First-principles data

cubic Al3Si (#221)
functional: r2SCAN
G-modulus: 23 GPa
E-modulus: 63 GPa